DFT (PBEsol) predicts that a magnesium substitutional on indium (site 1 of 3) in IrIn6 (P4/mmm, tetragonal) (1 in 24) has an average DOS within approximately ±0.4 eV of the Fermi level of 0.432 states/eV per atom.
DFT (PBEsol) gives Ru substituting for Nb in Mg2ScNbO6 (R3) (1 in 4) a total spin moment m_s of the cell of 3 μ_B and a largest local magnetic moment (spin contribution) of 1.644 μ_B.
r2SCAN meta-GGA gives Ag6InAu (Pmm2, orthorhombic) a volume per atom of 17.8 Å³/atom.
DFT (PBEsol) gives an arsenic substitutional on silicon (site 2 of 3) in Ge2Si3 (I-4m2, tetragonal) (1 in 18) a substitution energy of 0.53 eV.
HSE12 predicts that HfWPd2Si2 (Pmn21, orthorhombic) has a calculated bandgap energy of 0.00 eV.
DFT (PBEsol) predicts that WZnAl2 (I-4m2, tetragonal) has an average DOS within approximately ±0.2 eV of the Fermi level of 0.142 states/eV per atom, a Hill shear modulus of 109.9 GPa, a Young's modulus E in the Hill approximation of 267.9 GPa, a c11 of 273.7 GPa, a c12 of 136.3 GPa and a c13 of 75.51 GPa.
HSE06 hybrid DFT predicts that a (010)-oriented surface of Ba2CN2Br2 (C2/m, monoclinic) (9.2 Å film) has a surface energy σ of 0.30 J m⁻².
SevenNet-0 (machine-learned potential) predicts that the (001) surface of Au5Cu4 (I4/mmm) (7.3 Å film) has a surface energy σ of 1.13 J m⁻².
DFT (PBEsol) gives the (001) surface of HfMn4As2 (P42/mnm) (9.4 Å film) (remark: doubtful) an average DOS within approximately ±0.2 eV of the Fermi level of 0.809 states/eV per atom, a DOS spin polarization near E_F of 15.74 % and a largest local magnetic moment (spin contribution) of 2.538 μ_B.
r2SCAN meta-GGA predicts that a titanium substitutional on niobium in Nb3Cr3C (Fd-3m, cubic) (1 in 12) has a cell parameter a of 11.48 angstrom, an average distance from the dopant site to its 2 nearest neighbors of 2.135 angstrom and a lattice volume change on a per-atom basis of -0.545 %.
MACE-MPA-0 (machine-learned potential) gives Co2NiIr2Al5 (Cm) a polycrystalline transverse sound velocity of 3.168 km/s and an elastic-constant Debye temperature T_D of 452.0 K.
BEEF-vdW predicts that a tantalum substitutional on hafnium in Sc5HfCu4 (P4/mmm, tetragonal) (1 in 4) has an average DOS within approximately ±0.4 eV of the Fermi level of 0.974 states/eV per atom.
DFT-LDA gives a lithium substitutional on zinc in PbZn3S4 (P-43m, cubic) (1 in 12) (remark: doubtful: it includes the strain energy of another functional's geometry) a substitution energy of -1.27 eV.
r2SCAN meta-GGA predicts that Nb6Mo5Co (Immm, orthorhombic) has a volume per atom of 16.3 Å³/atom.
r2SCAN+SOC gives a phosphorus substitutional on sulfur (site 4 of 8) in Ta2NbWS8 (P3m1, trigonal) (1 in 32) (remark: doubtful: the cells may differ in a second way, such as a distortion that only some of them made, so their differences needn't come from the stated change) an average DOS within approximately ±0.4 eV of the Fermi level of 0.464 states/eV per atom.
r2SCAN meta-GGA gives the (110) surface of Nb5V (C2/m) (6.1 Å film) an average DOS within approximately ±0.2 eV of the Fermi level of 1.238 states/eV per atom.
PBEsol+DMFT gives a neutral selenium-site vacancy (next to 2 Cr and 1 V) in V2Cr2GaSe8 (Imm2, orthorhombic) (26-atom cell) a largest paramagnetic-state d-shell local moment at long times of 3.746 μ_B and a largest instantaneous d-shell magnetic moment of 3.899 μ_B.
HSE06 hybrid DFT gives a (10-10)-oriented surface of La6InSn2 (P-62m, hexagonal) (15.0 Å film) an electron work function of 2.70 eV.
r2SCAN+rVV10 gives a two-dimensional structure of cadmium bromide (R-3m, rhombohedral) (1 layer) an electron affinity of 3.60 eV.
DFT (PBEsol) predicts that LaAgO (P4/nmm) has a volume per atom of 20.5 Å³/atom.
r2SCAN meta-GGA gives NiAsO2 (P1, triclinic) (remark: not the ground state) a cell parameter a of 3.956 angstrom, a cell parameter along the b axis of 5.188 angstrom and a c-axis lattice parameter of 5.586 angstrom.
HSE06 hybrid DFT gives a neutral arsenic-site vacancy in LiBeAs (P63mc, hexagonal) (72-atom cell) a calculated width of the largest electronic gap close to E_F of 1.009 eV, a calculated HOMO-LUMO gap of 0.298 eV, a total spin moment m_s of the cell of 1 μ_B and a largest local magnetic moment (spin contribution) of 0.206 μ_B.
HSE06 hybrid DFT predicts that a neutral Zr interstitial in Zr2Mo2C3 (R3m) (28-atom cell) has an average DOS within approximately ±0.4 eV of the Fermi level of 0.309 states/eV per atom.
SevenNet-l3i5 (machine-learned potential) predicts that LaCo2Zn5 (Immm) has a heat of formation of -0.22 eV per atom.